When the reaction Ta((CH3)3CN)(N(CH3)2)3* → Ta((CH3)3CN)(N(CH3)2)2* + N(CH3)2* on Si-terminated TaSi2(10-12) is calculated with rev-vdW-DF2 (remark: this method puts whole depositions too far uphill), the reaction energy for separately adsorbed reactants and products is -1.61 eV.

When the reaction of adsorbed AlCl with adsorbed H to form adsorbed Al and adsorbed HCl on Cu(111) is calculated with rev-vdW-DF2 (remark: this method puts whole depositions too far uphill), the reaction energy for separately adsorbed reactants and products is 1.99 eV.